DFT results

Crystal; Space group; Case; Theory; Remark; Result; expt.
cubic Ti3Ga2N; #213; P_{N}, 1 out of 4; PET-MAD-S 1.6 (machine-learned potential); -; substitutional energy 1.53 eV; -
rock-salt ZrC; -; -; TM; -; electronic density of states near the Fermi level (within about 0.4 eV) 0.156 states/eV per atom; -
CoCu2; I4/mmm; (001) surface, 16.5 Å film; r²SCAN; -; "electronic density of states near the Fermi level (within about 0.2 eV) 0.610 states/eV per atom; spin polarisation near the Fermi level -53.41 %; largest local magnetic moment (spin contribution) 1.857 μB"; -
monoclinic Cu2C2N2TeS; #6; -; HSE; -; electron effective mass m* 0.50 m₀; -
TaNiGe; Pnma; -; optB86b-vdW; doubtful: it includes the strain energy of another functional's geometry; formation energy from the elements -0.42 eV/atom; -
orthorhombic BaZrO3; #74; -; r²SCAN; -; "theoretical widest DOS gap near the Fermi level EF 3.840 eV; theoretical E_gap (HOMO-LUMO) 3.840 eV"; BaZrO3 (cubic perovskite, Pm-3m): band gap 5.3 eV
(110) tetragonal WPt4 surface; #87; d_slab = 4.4 Å; r²SCAN; -; surface energy σ 2.35 J/m^2; -
tetragonal La2RhAu3Zn4; #115; Vac_{Au}^× (4-fold site), 30-atom simulation cell, with respect to the elemental phases; r²SCAN+SOC; -; formation enthalpy 1.45 eV; -